| Compound | Space group | Method | Electron density of states mass [m_e] | Effective density of conduction states at 300 K [per cm³] | Distance to the next conduction band of its spin [eV] | Distance to the conduction bottom of the other spin [eV] | Hole mass [m_e] | Hole density of states mass [m_e] |
|---|---|---|---|---|---|---|---|---|
| Np2CeNa3Te6 | C2/m, No. 12 | r²SCAN+rVV10 | 2.1 | 7.5e+19 | 0.02 | 0.35 | 6.3 | 3.9 |